Formula & Space group & Case & Theory & Remark & Result \\
\hline
Mn-Cu compound MnCu3 & Pmmn & - & r2SCAN + SOC & - & MAE per unit volume 0.040 MJ/m³; magnetic anisotropy ΔE 0.012 meV per magnetic atom; μ₀H_K 0.10 T; hardness parameter κ 0.23; theoretical maximum energy product 72 kJ/m³ \\
Zr-Ru-Rh-Pt compound ZrRuRhPt & Pmmm & - & r2SCAN & - & main component V_zz of the EFG tensor at Ru -2.87 ×10²¹ V/m²; asymmetry parameter of the electric field gradient at Ru 0.72 \\
EuAg2Si2 (europium silver silicide) & I4/mmm & - & r2SCAN & - & lowest plasmon energy ħω_pl 13.53 eV; width of the hyperbolic region 0.00 eV \\
BaSrAu2In2 & P-3m1 & 197Au Mössbauer spectrum & r2SCAN & - & quadrupole splitting (QS) at the Au site 3.10 mm/s; main component V_zz of the EFG tensor at Au 29.2 ×10²¹ V/m²; asymmetry parameter of the electric field gradient at Au 0.00 \\
Pb2ZrTiO6 (lead zirconium titanium oxide) & P4mm & Nb atom occupying a Ti lattice site, in the growth that favours it most & r2SCAN with HSE06 band edges & further charges may be stable & ΔH_f (E_F = E_VBM + E_g/2) -0.39 eV \\
Y12Co6Sb (yttrium cobalt antimonide) & Im-3 & - & r2SCAN & - & mean spins by Hirshfeld partitioning (Co) 0.83 μB \\
Ca3Pt2Al2 & Pbcm & - & r2SCAN & - & main component V_zz of the EFG tensor at Pt 30.1 ×10²¹ V/m²; asymmetry parameter of the electric field gradient at Pt 0.65 \\
Hf-Co-Pt compound Hf6Co5Pt & Cmmm & - & r2SCAN + SOC & - & MAE per unit volume 0.40 MJ/m³; magnetic anisotropy ΔE 0.098 meV per magnetic atom; μ₀H_K 2.7 T; hardness parameter κ 1.93; theoretical maximum energy product 27 kJ/m³ \\
CoFeCr4S8 (cobalt iron chromium sulfide) & F-43m & - & r2SCAN & - & cohesive energy 4.29 eV atom⁻¹; volumetric mass density 3.92 g cm⁻³ \\
Sr3Co2TaO9 & C2 & - & r2SCAN & - & Weiss constant θ 220 K \\
TiCo6P4 (titanium cobalt phosphide) & P-6m2 & - & r2SCAN + SOC & - & local orbital moment on Ti for spin quantisation along the c axis 0.006 μB; Ti orbital moment for magnetization along the a axis 0.009 μB \\
Nb-Cr-Ir compound Nb2Cr3Ir & P63/mmc & - & r2SCAN + SOC & - & local orbital moment on Cr for spin quantisation along the c axis -0.013 μB; Cr orbital moment for magnetization along [120] 0.001 μB \\
Ir2Zn3Ga & C2/c & 193Ir Mössbauer spectrum & r2SCAN & - & quadrupole splitting (QS) at the Ir site -5.47 mm/s; main component V_zz of the EFG tensor at Ir -35.4 ×10²¹ V/m²; asymmetry parameter of the electric field gradient at Ir 0.07 \\
CoRh6Pt & C2/m & - & r2SCAN & - & main component V_zz of the EFG tensor at Co 3.17 ×10²¹ V/m²; asymmetry parameter of the electric field gradient at Co 0.13; size of the Co NMR quadrupolar coupling C_Q 32.2 MHz; highest Co NQR frequency 6.89 MHz; main component V_zz of the EFG tensor at Pt -1.76 ×10²¹ V/m²; asymmetry parameter of the electric field gradient at Pt 0.39 \\
wolframite-type ScNbO4 & P2/c & Sc on Nb's site, in the growth that favours it most & r2SCAN with HSE06 band edges & further charges may be stable & ΔH_f (E_F = E_VBM + E_g/2) 1.04 eV \\
ZrSe2/BiITe bilayer & - & - & r2SCAN+rVV10 with HSE06 band edges & - & CBM of ZrSe2 relative to BiITe -0.109 eV \\